## ordered Cd₀.₅Hg₀.₅S₀.₅Se₀.₅ in P3m1, no. 156
PBEsol results
unit-cell parameter a: 4.236 Å
c-axis length: 6.906 Å
ρ_calc: 6.561 g/cm^3
average distance from each atom to its closest neighbor: 2.562 Å